Relaxed structures from a DFT study of RhF6 adsorbed on Rh(111) precovered with 6.0 NH per nm²

They can include metastable forms and reference structures, such as a clean host or a free molecule. Learned potentials proposed many of the starting structures, and made any amorphous part.

A slab (F6H6N6Rh65, net moment 0.7 μB), relaxed in rev-vdW-DF2 with the first 32 atoms held:
83
Lattice="10.7803 0 0 -5.3901 9.336 0 0 0 25" pbc="T T F"
Rh 0 1.556 6
Rh 2.695 1.556 6
Rh 5.39 1.556 6
Rh 8.085 1.556 6
Rh -1.347 3.89 6
Rh 1.347 3.89 6
Rh 4.043 3.89 6
Rh 6.738 3.89 6
Rh -2.695 6.224 6
Rh 0 6.224 6
Rh 2.695 6.224 6
Rh 5.39 6.224 6
Rh -4.043 8.558 6
Rh -1.348 8.558 6
Rh 1.348 8.558 6
Rh 4.043 8.558 6
Rh 1.347 0.778 8.2
Rh 4.043 0.778 8.2
Rh 6.738 0.778 8.2
Rh 9.433 0.778 8.2
Rh 0 3.112 8.2
Rh 2.695 3.112 8.2
Rh 5.39 3.112 8.2
Rh 8.085 3.112 8.2
Rh -1.347 5.446 8.2
Rh 1.347 5.446 8.2
Rh 4.043 5.446 8.2
Rh 6.738 5.446 8.2
Rh -2.695 7.78 8.2
Rh 0 7.78 8.2
Rh 2.695 7.78 8.2
Rh 5.39 7.78 8.2
Rh 4.049 2.329 10.347
Rh 4.046 7.011 10.344
Rh 2.702 0.002 10.39
Rh 5.392 0.013 10.38
Rh 1.346 2.33 10.376
Rh 6.732 2.328 10.353
Rh 9.423 2.332 10.379
Rh -2.693 4.665 10.381
Rh 0.004 4.671 10.378
Rh 2.698 4.673 10.377
Rh 5.386 4.656 10.368
Rh -1.352 7.008 10.367
Rh 1.344 7.024 10.368
Rh 6.726 7.003 10.367
Rh 2.7 9.334 10.405
Rh 5.39 9.33 10.368
Rh 0.033 6.2 12.547
Rh -0.007 1.582 12.555
Rh 2.694 1.607 12.555
Rh 8.075 1.596 12.569
Rh -1.347 3.918 12.551
Rh 1.327 3.893 12.562
Rh 4.026 3.894 12.563
Rh 6.749 3.95 12.579
Rh -2.736 6.223 12.585
Rh 2.651 6.224 12.556
Rh 5.354 6.184 12.618
Rh 1.319 8.567 12.554
Rh -1.35 8.531 12.694
Rh -4.029 8.581 12.747
Rh 4.025 8.572 12.775
Rh 5.386 1.579 13.175
N 3.961 6.871 13.837
N 0.003 0.167 13.887
N 3.789 2.499 13.917
N 6.976 2.524 13.912
N -2.684 7.672 13.894
N 0.07 9.096 13.962
F 0.007 6.336 14.643
F 1.417 3.848 14.665
F -1.421 3.874 14.653
H 0.008 0.292 14.91
H 3.476 2.691 14.882
H 7.28 2.694 14.883
H 3.902 6.761 14.86
H -2.607 7.558 14.917
H 0.118 8.783 14.943
Rh -0.001 4.702 15.81
F -0.023 3.126 16.849
F -1.374 5.543 16.801
F 1.378 5.497 16.824

A slab (F6H6N6Rh65, net moment 0.8 μB), relaxed in rev-vdW-DF2 with the first 32 atoms held:
83
Lattice="10.7803 0 0 -5.3901 9.336 0 0 0 25" pbc="T T F"
Rh 0 1.556 6
Rh 2.695 1.556 6
Rh 5.39 1.556 6
Rh 8.085 1.556 6
Rh -1.347 3.89 6
Rh 1.347 3.89 6
Rh 4.043 3.89 6
Rh 6.738 3.89 6
Rh -2.695 6.224 6
Rh 0 6.224 6
Rh 2.695 6.224 6
Rh 5.39 6.224 6
Rh -4.043 8.558 6
Rh -1.348 8.558 6
Rh 1.348 8.558 6
Rh 4.043 8.558 6
Rh 1.347 0.778 8.2
Rh 4.043 0.778 8.2
Rh 6.738 0.778 8.2
Rh 9.433 0.778 8.2
Rh 0 3.112 8.2
Rh 2.695 3.112 8.2
Rh 5.39 3.112 8.2
Rh 8.085 3.112 8.2
Rh -1.347 5.446 8.2
Rh 1.347 5.446 8.2
Rh 4.043 5.446 8.2
Rh 6.738 5.446 8.2
Rh -2.695 7.78 8.2
Rh 0 7.78 8.2
Rh 2.695 7.78 8.2
Rh 5.39 7.78 8.2
Rh 2.697 0.012 10.362
Rh 5.395 0.005 10.373
Rh -1.352 2.341 10.382
Rh 1.339 2.341 10.371
Rh 4.041 2.331 10.358
Rh 6.737 2.328 10.387
Rh -2.691 4.67 10.362
Rh 0.002 4.673 10.389
Rh 2.692 4.668 10.383
Rh 5.384 4.663 10.365
Rh -1.348 7.001 10.364
Rh 1.351 7.006 10.387
Rh 4.049 7 10.352
Rh 6.729 7.008 10.39
Rh 2.706 9.329 10.358
Rh 5.391 9.326 10.388
Rh 4.02 3.858 12.544
Rh 6.758 3.915 12.539
Rh -0.059 1.541 12.576
Rh 8.097 1.542 12.601
Rh -1.335 3.836 12.556
Rh 1.32 3.951 12.563
Rh 0.025 6.234 12.565
Rh 2.678 6.223 12.569
Rh -1.339 8.516 12.557
Rh 4.039 8.521 12.632
Rh 1.31 8.577 12.585
Rh 2.675 1.593 12.698
Rh 5.383 1.563 12.741
Rh -2.706 6.21 12.68
Rh 5.356 6.2 12.776
Rh -4.025 8.596 12.805
N 6.803 0.745 13.869
N 1.234 0.925 13.894
N 4.014 2.441 13.889
N 6.755 5.322 13.884
N 3.906 7.01 13.883
N -2.551 7.777 13.876
F -1.446 3.856 14.643
F 1.413 3.862 14.662
F -0.026 6.348 14.653
H 6.862 0.693 14.894
H 1.176 1.047 14.917
H 3.937 2.547 14.911
H 6.89 5.258 14.905
H 3.785 7.009 14.906
H -2.428 7.712 14.899
Rh -0.03 4.694 15.795
F -0.021 3.104 16.815
F -1.452 5.497 16.762
F 1.32 5.502 16.835

A slab (F6H6N6Rh65), relaxed in rev-vdW-DF2 with the first 32 atoms held:
83
Lattice="10.7803 0 0 -5.3901 9.336 0 0 0 25" pbc="T T F"
Rh 0 1.556 6
Rh 2.695 1.556 6
Rh 5.39 1.556 6
Rh 8.085 1.556 6
Rh -1.347 3.89 6
Rh 1.347 3.89 6
Rh 4.043 3.89 6
Rh 6.738 3.89 6
Rh -2.695 6.224 6
Rh 0 6.224 6
Rh 2.695 6.224 6
Rh 5.39 6.224 6
Rh -4.043 8.558 6
Rh -1.348 8.558 6
Rh 1.348 8.558 6
Rh 4.043 8.558 6
Rh 1.347 0.778 8.2
Rh 4.043 0.778 8.2
Rh 6.738 0.778 8.2
Rh 9.433 0.778 8.2
Rh 0 3.112 8.2
Rh 2.695 3.112 8.2
Rh 5.39 3.112 8.2
Rh 8.085 3.112 8.2
Rh -1.347 5.446 8.2
Rh 1.347 5.446 8.2
Rh 4.043 5.446 8.2
Rh 6.738 5.446 8.2
Rh -2.695 7.78 8.2
Rh 0 7.78 8.2
Rh 2.695 7.78 8.2
Rh 5.39 7.78 8.2
Rh 1.342 2.327 10.346
Rh 2.697 4.662 10.347
Rh 0.005 0.002 10.418
Rh 2.69 0.025 10.428
Rh 5.389 0.011 10.404
Rh 4.049 2.332 10.354
Rh 6.754 2.332 10.354
Rh 9.429 2.331 10.375
Rh -0.008 4.672 10.377
Rh 5.397 4.671 10.366
Rh 8.074 4.655 10.371
Rh -4.035 7.008 10.368
Rh -1.356 7.007 10.366
Rh 1.357 7.003 10.377
Rh 4.044 7.01 10.352
Rh 2.699 9.33 10.365
Rh 8.06 1.518 12.55
Rh 5.389 1.624 12.499
Rh 4.005 3.913 12.514
Rh 2.692 6.133 12.532
Rh 5.351 6.254 12.534
Rh -0.001 1.635 12.582
Rh 1.33 3.913 12.56
Rh 6.711 3.892 12.645
Rh -2.7 6.193 12.551
Rh 0.029 6.267 12.562
Rh 2.729 1.575 12.73
Rh -1.335 8.534 12.726
Rh 1.357 8.552 12.743
Rh 4.035 8.569 12.739
Rh -1.355 3.906 12.78
Rh -4.071 8.539 12.758
N 2.7 0.012 13.887
N 8.077 0.108 13.909
N 0.086 3.127 13.867
N 7.994 4.757 13.856
N 5.351 7.647 13.902
N 0.013 7.692 13.914
F 5.66 3.083 14.39
F 3.063 5.729 14.509
F 2.664 2.511 14.744
H 2.73 0.204 14.902
H 8.071 0.183 14.935
H 0.308 3.124 14.874
H 7.775 4.762 14.866
H 5.293 7.373 14.899
H 0.022 7.607 14.94
Rh 3.969 3.973 15.329
F 5.265 5.305 15.866
F 4.575 2.631 16.506
F 2.585 4.458 16.517

A slab (F6H6N6Rh65, net moment 0.8 μB), relaxed in rev-vdW-DF2 with the first 32 atoms held:
83
Lattice="10.7803 0 0 -5.3901 9.336 0 0 0 25" pbc="T T F"
Rh 0 1.556 6
Rh 2.695 1.556 6
Rh 5.39 1.556 6
Rh 8.085 1.556 6
Rh -1.347 3.89 6
Rh 1.347 3.89 6
Rh 4.043 3.89 6
Rh 6.738 3.89 6
Rh -2.695 6.224 6
Rh 0 6.224 6
Rh 2.695 6.224 6
Rh 5.39 6.224 6
Rh -4.043 8.558 6
Rh -1.348 8.558 6
Rh 1.348 8.558 6
Rh 4.043 8.558 6
Rh 1.347 0.778 8.2
Rh 4.043 0.778 8.2
Rh 6.738 0.778 8.2
Rh 9.433 0.778 8.2
Rh 0 3.112 8.2
Rh 2.695 3.112 8.2
Rh 5.39 3.112 8.2
Rh 8.085 3.112 8.2
Rh -1.347 5.446 8.2
Rh 1.347 5.446 8.2
Rh 4.043 5.446 8.2
Rh 6.738 5.446 8.2
Rh -2.695 7.78 8.2
Rh 0 7.78 8.2
Rh 2.695 7.78 8.2
Rh 5.39 7.78 8.2
Rh 2.706 0.007 10.371
Rh 5.392 0.01 10.376
Rh 8.078 0.004 10.37
Rh 1.345 2.332 10.364
Rh 4.048 2.328 10.378
Rh 6.729 2.328 10.378
Rh 9.421 2.339 10.37
Rh -2.696 4.67 10.365
Rh 0.002 4.667 10.38
Rh 2.695 4.659 10.377
Rh 5.39 4.655 10.368
Rh -4.043 7.012 10.362
Rh -1.336 7.006 10.37
Rh 1.349 7.003 10.368
Rh 4.05 6.999 10.364
Rh 5.381 9.332 10.369
Rh -0.061 6.195 12.543
Rh -0.044 1.529 12.59
Rh 8.104 1.581 12.556
Rh -1.286 3.85 12.55
Rh 4.012 3.91 12.56
Rh 1.349 3.962 12.55
Rh 2.739 6.206 12.591
Rh 5.42 6.221 12.622
Rh -2.702 6.272 12.586
Rh -1.35 8.523 12.56
Rh 4.023 8.532 12.622
Rh -4.063 8.582 12.623
Rh 2.647 1.566 12.688
Rh 6.766 3.927 12.681
Rh 1.353 8.52 12.684
Rh 5.383 1.558 13.094
N 1.242 0.776 13.864
N 6.987 2.407 13.926
N 3.847 2.534 13.928
N 6.788 5.536 13.865
N 2.736 7.697 13.867
N -0.081 9.081 13.929
F -0.027 6.315 14.646
F -1.423 3.836 14.652
F 1.42 3.866 14.653
H 1.174 0.837 14.891
H 7.246 2.524 14.918
H 3.623 2.702 14.921
H 6.869 5.558 14.892
H 2.712 7.618 14.894
H -0.113 8.799 14.92
Rh -0.011 4.676 15.809
F 0.033 3.087 16.829
F -1.413 5.438 16.82
F 1.346 5.515 16.821

A slab (F6H6N6Rh65), relaxed in rev-vdW-DF2 with the first 32 atoms held:
83
Lattice="10.7803 0 0 -5.3901 9.336 0 0 0 25" pbc="T T F"
Rh 0 1.556 6
Rh 2.695 1.556 6
Rh 5.39 1.556 6
Rh 8.085 1.556 6
Rh -1.347 3.89 6
Rh 1.347 3.89 6
Rh 4.043 3.89 6
Rh 6.738 3.89 6
Rh -2.695 6.224 6
Rh 0 6.224 6
Rh 2.695 6.224 6
Rh 5.39 6.224 6
Rh -4.043 8.558 6
Rh -1.348 8.558 6
Rh 1.348 8.558 6
Rh 4.043 8.558 6
Rh 1.347 0.778 8.2
Rh 4.043 0.778 8.2
Rh 6.738 0.778 8.2
Rh 9.433 0.778 8.2
Rh 0 3.112 8.2
Rh 2.695 3.112 8.2
Rh 5.39 3.112 8.2
Rh 8.085 3.112 8.2
Rh -1.347 5.446 8.2
Rh 1.347 5.446 8.2
Rh 4.043 5.446 8.2
Rh 6.738 5.446 8.2
Rh -2.695 7.78 8.2
Rh 0 7.78 8.2
Rh 2.695 7.78 8.2
Rh 5.39 7.78 8.2
Rh -0.003 0.004 10.346
Rh 1.348 2.34 10.35
Rh -0.014 4.67 10.332
Rh 2.705 0.005 10.371
Rh 4.055 2.333 10.358
Rh 6.734 2.333 10.351
Rh 9.415 2.321 10.427
Rh 2.701 4.686 10.353
Rh 5.372 4.664 10.413
Rh 8.079 4.651 10.415
Rh -4.03 6.992 10.352
Rh -1.346 7.014 10.374
Rh 1.329 6.998 10.39
Rh 4.042 7 10.38
Rh 0.014 9.324 10.392
Rh 2.692 9.331 10.36
Rh 0.045 1.58 12.524
Rh 2.678 1.572 12.537
Rh 1.357 3.897 12.523
Rh 2.671 6.218 12.5
Rh -4.05 8.595 12.53
Rh 5.376 1.565 12.558
Rh -1.32 3.873 12.609
Rh -2.67 6.231 12.562
Rh 1.381 8.535 12.581
Rh 3.982 3.897 12.691
Rh 6.774 3.921 12.737
Rh 5.424 6.306 12.714
Rh 4.072 8.564 12.7
Rh -1.363 8.659 12.719
Rh 8.117 1.568 12.758
Rh 0.045 6.23 12.803
N 5.339 4.73 13.827
N -1.436 7.045 13.816
N 6.653 2.306 13.855
N 0.073 4.519 13.853
N 5.51 7.901 13.893
N 2.666 9.254 13.877
F 0.47 1.498 14.512
F 3.736 0.224 14.641
F 3.179 3.441 14.632
H 5.171 4.621 14.841
H -1.516 7.186 14.837
H 6.51 2.25 14.875
H 0.222 4.308 14.86
H 5.656 8.079 14.903
H 2.634 9.238 14.906
Rh 2.394 1.667 15.355
F 1.7 0.102 16.206
F 1.34 2.943 16.3
F 3.906 1.871 16.477

A slab (H6N6Rh64), relaxed in rev-vdW-DF2 with the first 32 atoms held:
76
Lattice="10.7803 0 0 -5.3901 9.336 0 0 0 25" pbc="T T F"
Rh 0 1.556 6
Rh 2.695 1.556 6
Rh 5.39 1.556 6
Rh 8.085 1.556 6
Rh -1.347 3.89 6
Rh 1.347 3.89 6
Rh 4.043 3.89 6
Rh 6.738 3.89 6
Rh -2.695 6.224 6
Rh 0 6.224 6
Rh 2.695 6.224 6
Rh 5.39 6.224 6
Rh -4.043 8.558 6
Rh -1.348 8.558 6
Rh 1.348 8.558 6
Rh 4.043 8.558 6
Rh 1.347 0.778 8.2
Rh 4.043 0.778 8.2
Rh 6.738 0.778 8.2
Rh 9.433 0.778 8.2
Rh 0 3.112 8.2
Rh 2.695 3.112 8.2
Rh 5.39 3.112 8.2
Rh 8.085 3.112 8.2
Rh -1.347 5.446 8.2
Rh 1.347 5.446 8.2
Rh 4.043 5.446 8.2
Rh 6.738 5.446 8.2
Rh -2.695 7.78 8.2
Rh 0 7.78 8.2
Rh 2.695 7.78 8.2
Rh 5.39 7.78 8.2
Rh 0.002 4.668 10.335
Rh 2.706 0.007 10.379
Rh 5.394 0.008 10.383
Rh 8.076 0.004 10.376
Rh 1.348 2.324 10.361
Rh 4.046 2.327 10.384
Rh 6.729 2.331 10.384
Rh 9.422 2.327 10.364
Rh 2.706 4.664 10.37
Rh 5.389 4.655 10.375
Rh 8.075 4.671 10.363
Rh -4.045 7.01 10.366
Rh -1.348 7.013 10.364
Rh 1.356 7.009 10.363
Rh 4.049 7.001 10.368
Rh 5.383 9.332 10.374
Rh -1.268 3.862 12.513
Rh 1.326 3.976 12.512
Rh -0.063 6.176 12.509
Rh -0.046 1.561 12.624
Rh 8.122 1.588 12.577
Rh 3.995 3.925 12.579
Rh 2.706 6.192 12.623
Rh 5.415 6.227 12.605
Rh -2.678 6.256 12.613
Rh -1.355 8.502 12.579
Rh 4.026 8.531 12.601
Rh -4.068 8.576 12.607
Rh 2.634 1.577 12.712
Rh 6.78 3.932 12.704
Rh 1.348 8.509 12.707
Rh 5.379 1.559 12.995
N 1.237 0.75 13.876
N 6.958 2.388 13.926
N 3.874 2.524 13.927
N 6.767 5.552 13.876
N 2.759 7.709 13.877
N -0.09 9.115 13.928
H 1.194 0.727 14.901
H 7.096 2.441 14.944
H 3.766 2.621 14.944
H 6.764 5.595 14.901
H 2.796 7.697 14.903
H -0.117 8.969 14.946
